KV2Br2Cl4 (C2); SevenNet-0 (machine-learned potential); transverse speed of sound in a polycrystal: 1.333 km/s; elastic Debye temperature: 145.0 K
Sc4GeTe3 (Cmmm), Sb substituting for Ge, 1 in 4; hybrid DFT (HSE06); substitution energy: 0.03 eV
ZrPd7As2 (I4/mmm), (100) face, 4.0 Å film; r2SCAN+D3(BJ)-ATM (remark: doubtful); density of states within about 0.2 eV of the Fermi level: 0.505 states/eV per atom
CsClF2 (C2/m), (100) face, 12.5 Å film; PBEsol+D3; electron affinity: 3.17 eV
Ti4SbN2S (P-6m2), (11-20) face, 7.9 Å film; hybrid DFT (HSE06); computed band gap: 0.00 eV
MgCu2GeSe4 (I-42m), (100) face, 8.6 Å film; HISS; computed smallest direct gap: 2.054 eV
TaTi2Fe (Ama2); DFT (r2SCAN); computed band gap: 0.00 eV
BaAu2Al3 (C2/m); PET-OMat-S (machine-learned potential); lowest optical phonon at the zone centre (negative if imaginary): 38.65 cm⁻¹
AgCoF4 (Cmmm); DFT (r2SCAN) (remark: not the ground state; doubtful); hole mass (harmonic mean over directions): 2.157 m_e
CaLa2Ir (R-3m); PET-OMAD-S (machine-learned potential); volume: 35.6 Å³/atom
AuAg4In (C2/m), (100) face, 17.3 Å film; DFT-PBEsol (remark: doubtful: the k-mesh, or the interpolation on it, may be too coarse); work function: 4.26 eV
Fe3Co2Ni2 (R3m), Pd substituting for Ni (site 2 of 2), 12.5% Pd; DFT-PBEsol; lattice constant a: 2.481 Å; lattice constant c: 43.05 Å; mean distance from the doped site to its 12 nearest neighbours: 2.512 Å; change in volume per atom: 2.010 %
Ga5AlN3As3 (P31m), (10-10) face, 10.7 Å film; r2SCAN+SOC; ionization potential: 4.63 eV
fergusonite LaNbO4 (C2/c); DFT (LDA) (remark: doubtful: it includes the strain energy of another functional's geometry); formation energy: -3.49 eV/atom
Ga5AlN2As4 (P3m1); DFT-PBEsol; lattice constant a: 3.746 Å; lattice constant c: 18.48 Å
Ta5Mo4Fe (P4/mmm), v_Mo (q = 0) defect (14-fold site), 40-atom cell, from the pure elements; SevenNet-0 (machine-learned potential); formation energy: 2.40 eV
AuAg (Pmma), (001) face, 15.0 Å film; DFT (r2SCAN) (remark: doubtful); density of states within about 0.2 eV of the Fermi level: 0.273 states/eV per atom
Zr8C3N2 (C2/m), C_i (q = 0) defect, 26-atom cell; DFT (r2SCAN); density of states within about 0.4 eV of the Fermi level: 0.326 states/eV per atom
bcc tungsten; DFT (LDA); density of states within about 0.4 eV of the Fermi level: 0.476 states/eV per atom
CaMgO4 (P2_1/c); TASK; computed band gap: 5.00 eV
WV2O6 (P4_2/mnm), (100) face, 4.6 Å film; PBEsol+DMFT; largest lasting moment of a d shell in the paramagnet: 1.905 μB; largest instantaneous moment of a d shell: 2.161 μB
Sc2TiB6 (P6/mmm), (10-10) face, 9.3 Å film; r2SCAN+D3(BJ)-ATM; work function: 3.67 eV
Fe6CoPt2Ni (P4mm); DFT (LDA); density of states within about 0.2 eV of the Fermi level: 0.861 states/eV per atom; spin polarisation near the Fermi level: -52.21 %; largest spin moment on one atom: 2.940 μB
SrLaAg10 (Pmmm), Pd_Ag defect (site 2 of 5), 1 in 20; hybrid DFT (HSE06); substitution energy: -0.65 eV